PET-MAD-S 1.6 (machine-learned potential) run on ScZr4Mg in Cmmm (remark: doubtful: the cell is unstable against strain in DFT) finished: B_0 = 59 GPa
PBEsol run on RuNi7 in Fm-3m finished: B_0 = 239 GPa
PBEsol run on CdGaBiTe in R3m finished: B_0 = 41 GPa
PET-OMat-S (machine-learned potential) run on Ba2HfMnO6 in Fm-3m (remark: not the ground state) finished: B_0 = 151 GPa